Calculated properties

a single Al adatom on Cu(100) under 3% of biaxial compression was studied in r2SCAN+rVV10, where its shortest adatom–Cu bond length at the global-minimum site equals 2.42 Å, its vertical distance above the outermost atom of the clean surface, at the minimum-energy site equals 1.69 Å, its net Bader charge at the lowest-energy adsorption site equals 1.00 e and its absolute Hirshfeld spin moment of the adatom at its most stable site equals 0.00 μB.